Calculated properties

## InSn3 (I4/mmm)
r2SCAN+rVV10 results
remark: doubtful: it includes the strain energy of another functional's geometry
energy of mixing from In and Sn in the I4/mmm structure: 1.330 meV/atom